Computed values

We ran r2SCAN0 on Cs₂O₃Zr in Cmcm and found that its computed band gap is 6.5 eV.

When N₂SnSr in P3m1 is calculated with r2SCAN meta-GGA, the density is 5.67 g/cm³, the cohesive energy is 3.88 eV/atom and the states at Fermi level is 0.071 per eV per atom.